Calculated properties

Formula & Case & Theory & Remark & ¹¹⁵In quadrupolar coupling constant C_Q [MHz] \\
\hline
amorphous InGaZnO4 with a low mass density of 5.24 g cm⁻³ & In atom (bonded to 5 O at 2.03 to 2.47 Å), quenched sample no. 6, free of defects & r2SCAN with semicore states & such values missed their lab check, which had only other elements; a learned potential made the glass & 229 \\